{"compound": "PbS(0 1 0)", "space_group": "P2_1/m", "system": "6.0 Å slab", "method": "HSE06", "theoretical band gap [eV]": 1.7, "experiment": "bulk PbS (NaCl type, Fm-3m): band gap 0.42 eV (300 K, direct)"}
{"compound": "YSc4(1 1 0)", "space_group": "I4/mmm", "system": "9.3 Å slab", "method": "HSE06", "theoretical band gap [eV]": 0.0}
{"compound": "Au5Cu4", "system": "film, in (001) orientation,, t ≈ 7 Å, outermost Au atoms replaced with Li", "method": "HSE06", "theoretical band gap [eV]": 0.0}
{"compound": "LaTaO4", "space_group": "I4_1/a", "method": "HSE06", "theoretical band gap [eV]": 6.4}
{"compound": "Tl2HgGeTe4(1 0 0)", "space_group": "I-42m", "system": "12.5 Å slab", "method": "N12", "theoretical band gap [eV]": 0.6}
{"compound": "Ga4BP5(11-20)", "space_group": "R3m", "system": "3.7 Å slab", "method": "HISS", "theoretical band gap [eV]": 2.7}
{"compound": "CaTaNi4Pd2", "space_group": "P-4m2", "method": "PBEsol", "theoretical band gap [eV]": 0.0}
{"compound": "LaPdAuSn2", "space_group": "P4/nmm", "method": "PBEsol", "theoretical band gap [eV]": 0.0}
{"compound": "FePtCu", "space_group": "Imm2", "method": "HISS", "theoretical band gap [eV]": 0.0}
{"compound": "Sr6Sb3O2", "system": "film, in (101) orientation,, with a thickness of about 15 Å, orientation given in the ordered crystal's own axes", "method": "HSEsol", "theoretical band gap [eV]": 0.0}
{"compound": "Co2Hf3Si4(1 1 0)", "space_group": "C2/m", "system": "7.1 Å slab", "method": "HSE06", "theoretical band gap [eV]": 0.0}
{"compound": "ScPd4Ga2Al", "space_group": "R-3m", "system": "(10-10) surface, 3.8 Å film", "method": "HSE12", "theoretical band gap [eV]": 0.0}
{"compound": "SrCa2Zn2Si2", "space_group": "R-3m", "system": "(11-20) surface, 8.3 Å film", "method": "PBEsol", "theoretical band gap [eV]": 0.0}
{"compound": "HfZr5MnZn5", "space_group": "Imm2", "method": "HSE06", "theoretical band gap [eV]": 0.0}
{"compound": "Rb2K2CdP2(11-20)", "space_group": "R-3m", "system": "5.8 Å slab", "method": "SG4", "theoretical band gap [eV]": 0.6}
{"compound": "Pb2CdI6", "space_group": "P-31m", "system": "isolated sheet, 2 ML", "method": "HSE12", "theoretical band gap [eV]": 3.6}